Simulation summary

| Crystal | Case | Theory | Remark | Vibrational frequency of P in the fixed host (lower of two modes across the path) [cm⁻¹] | Vibrational frequency of P in the fixed host (higher of two modes across the path) [cm⁻¹] |
|---|---|---|---|---|---|
| transition state for diffusion of P into the Si-terminated tetragonal MoSi2(112) surface | P at 1.2 at./nm², between its strongest binding sites 0 to 2.15 Å and 2.15 to 4.3 Å under the surface | rev-vdW-DF2 | the saddle leads to a state with a displaced host atom | 272 | 345 |